{"formula": "scheelite-type YVO4", "case": "(112) slab, on: cation", "xc": "r2SCAN", "remark": "with the H2O split", "E_ads (H2O, metal/metalloid ion site) [eV]": -1.65, "relative energy of adsorption ΔE_ad(CO) − ΔE_ad(H2O) at a surface metal or metalloid ion [eV]": 1.14}
{"formula": "Sr3(BO3)2", "sg": "No. 167", "case": "(0001) slab", "xc": "r2SCAN", "E_ads (H2O, metal/metalloid ion site) [eV]": -0.84, "E_ads (CO, metal/metalloid ion site) [eV]": -0.25, "relative energy of adsorption ΔE_ad(CO) − ΔE_ad(H2O) at a surface metal or metalloid ion [eV]": 0.59}
{"formula": "perovskite CaMnO3", "sg": "No. 62", "case": "(100) slab", "xc": "r²SCAN+U", "remark": "with the H2O split", "E_ads (H2O, metal/metalloid ion site) [eV]": -2.01}
{"formula": "ScGaO3", "sg": "No. 185", "case": "(11-20) slab", "xc": "r2SCAN", "remark": "with the H2O split", "E_ads (H2O, metal/metalloid ion site) [eV]": -1.38, "relative energy of adsorption ΔE_ad(H2O) − ΔE_ad(NH3) at a surface metal or metalloid ion [eV]": -0.37}
{"formula": "Mo2O3", "sg": "No. 167", "case": "(11-20) slab, on: cation", "xc": "r²SCAN+U", "remark": "with the H2O split", "E_ads (H2O, metal/metalloid ion site) [eV]": -2.65, "relative energy of adsorption ΔE_ad(CO) − ΔE_ad(H2O) at a surface metal or metalloid ion [eV]": 1.34}
{"formula": "wolframite NiWO4", "case": "(010) slab", "xc": "r2SCAN", "E_ads (H2O, metal/metalloid ion site) [eV]": -0.98, "E_ads (CO, metal/metalloid ion site) [eV]": -0.67, "relative energy of adsorption ΔE_ad(CO) − ΔE_ad(H2O) at a surface metal or metalloid ion [eV]": 0.31}
{"formula": "Sr2B2O5", "sg": "No. 14", "case": "(001) slab", "xc": "r2SCAN", "E_ads (H2O, metal/metalloid ion site) [eV]": -0.57, "E_ads (NH3, metal/metalloid ion site) [eV]": -0.57, "relative energy of adsorption ΔE_ad(H2O) − ΔE_ad(NH3) at a surface metal or metalloid ion [eV]": 0.00}
{"formula": "PrCuO2", "sg": "No. 166", "case": "(01-12) slab", "xc": "r2SCAN", "E_ads (H2O, metal/metalloid ion site) [eV]": -0.85, "E_ads (NH3, metal/metalloid ion site) [eV]": -0.82, "relative energy of adsorption ΔE_ad(H2O) − ΔE_ad(NH3) at a surface metal or metalloid ion [eV]": -0.02}